Computed values

- Al₃AsInSb₃ in R3m, no. 160: revPBE+D3(BJ) (remark: doubtful: it includes the strain energy of another functional's geometry) energy relative to the composition-weighted average of In₄Sb₃As and Al₄Sb₃As in their P4̄3m forms 7.345 meV/atom